CuDyRb2Cl6 in Fm-3m | r2SCAN meta-GGA | largest spin moment on one atom: 4.671 μB
Mo12Pt2AgAl in P2/m, -3% biaxial strain in the (010) plane | EAM (force field) | energy relative to the unstrained cell: 43.90 meV/atom | mean in-plane stress, positive in tension: -14.93 GPa
TiZrSi2 in Pmc2_1, ε_biax = +2.4% in the (001) plane | SCAN | density of states within about 0.2 eV of the Fermi level: 0.271 states/eV per atom
WSSe, 2D sheet | PBE+SOC | theoretical band gap: 1.43 eV
RuZrSr2O6 in I4/m | PW91 (remark: doubtful: it includes the strain energy of another functional's geometry) | energy relative to the P4/mmm structure: -54.03 meV/atom
W2S3Se in P3m1, +2.4% biaxial strain in (0001), no Poisson relaxation | DFT-LDA | theoretical band gap: 0.51 eV
CoVSi in F-43m, ε_biax = +2% in the (001) plane | GW (G0W0 from PBE) | theoretical band gap: 0.73 eV
CoRu2Ir in P-6m2 | DFT-LDA (remark: doubtful: it includes the strain energy of another functional's geometry) | formation energy: 0.06 eV per atom
Pt3IrSi4 in Pm | GGA-PBE | volume: 15.1 Å³ per atom
W2V2SSe7 in P3m1 | r2SCAN+D3(BJ)-ATM | net magnetic moment: 0.16 μB per atom
Pb2ZrTiO6 in Pmm2, +1% biaxial strain in the (100) plane | DFT-LDA | volume: 13.3 Å³ per atom
GaTlPAs in Pmm2, ε_biax = +0.75% in the (001) plane | MACE-MPA-0 (machine-learned potential) (remark: without LO-TO splitting) | highest zone-center phonon frequency: 279 cm⁻¹
PtNi3GeSi3 in Pm, -3% uniaxial strain along [100] | GGA-PBE | density of states within about 0.2 eV of the Fermi level: 0.321 states/eV per atom
GeSi5 in I-4m2, external pressure of 1 GPa | GFN1-xTB (tight binding) | volume: 22.1 Å³ per atom
B20 manganese silicide in P2_13, ε_biax = -0.8% in the (001) plane | GGA-PBEsol | density of states within about 0.2 eV of the Fermi level: 0.701 states/eV per atom | spin polarisation near the Fermi level: -32.13 % | largest spin moment on one atom: 0.905 μB | energy relative to the unstrained cell: 2.250 meV/atom | mean in-plane stress, positive in tension: -3.817 GPa [experimental value: unstrained MnSi (B20, P213): ordered moment 0.4 μB (for Mn, approximate, helical ordered state)]
ScAuCs2Cl6 in P-3m1 | GGA-PBE | volume: 31.2 Å³ per atom